TiRh$_{2}$Si (I4/mmm) was studied in DFT (r2SCAN), where its theoretical density equals 8.61 g/cm³, its E$_{hull}$ (compound itself excluded from the hull) equals 18 meV atom⁻¹, its cohesive energy E$_{c}$ equals 6.01 eV per atom and its density of states at the Fermi energy equals 0.29 per eV per atom.